anatase IrO2 [I41/amd], (110) surface, 4.1 Å film by r2SCAN+D3(BJ) → surface energy 2.25 J/m^2
Rb3Cr2Cl9 [P6_3/mmc, No. 194], Re atom occupying a Cr lattice site (Re_{Cr}), 1 in 4 by GGA-PBEsol (remark: doubtful) → calculated maximum gap around the Fermi energy 0.311 eV